With DFT-PBE, we obtain for BaCa<sub>2</sub>PbO (space group P4/mmm) a cell length a of 5.026 Å and a lattice parameter c of 5.378 Å. With DFT (r2SCAN), we obtain for C substituting for N in TaMoN2 (space group P-3m1) (12.5% C) a cell length a of 2.907 Å, a lattice parameter c of 5.749 Å, a ⟨d⟩ from the doped site to its 6 NNs of 2.180 Å and a ΔV/V (per-atom volumes) of 1.038 %. With DFT-PBEsol, we obtain for PtSeTe (space group P3m1) a cell length a of 3.916 Å and a lattice parameter c of 4.932 Å. Calculations on ordered Na<sub>0.5</sub>K<sub>0.5</sub>Cl (space group P4/mmm) with DFT (r2SCAN) yield a cell length a of 4.248 Å and a lattice parameter c of 6.005 Å.